r²SCAN predicts that an In-for-Ta substitution (In(Ta)) in Ba2TaNbO6 (Fm-3m, #225) (1 in 4) (remark: doubtful) has a substitution energy of 2.9 eV.